Compound & System & Method & Remark & Quadrupole coupling C_Q of ¹⁷O [MHz] \\
\hline
amorphous InGaZnO4 (cooled at 270 K/ps) & O atom (bonded to 2 In and 1 Ga; 3.62 Å from the defect) at interstitial H (charge +1; as a hydroxyl; nearest metals Ga at 2.6 Å, Zn at 2.7 Å, In at 2.7 Å, In at 3.0 Å and In at 3.0 Å) & HSE06 on r2SCAN geometries & such values missed their lab check; a learned potential made the glass; includes a lasting rearrangement of the glass & 5.96 \\